Simulation summary

derived from AMSET without the carriers' screening of phonons (r2SCAN's bands fitted to HSE06's, with spin-orbit coupling), and from the phonons' Boltzmann equation (r2SCAN) run on sulvanite-type VCu3Te4, temperature: 300 finished: peak n-type ZT at 900 K with the lattice thermal conductivity scaled from 300 K = 1.47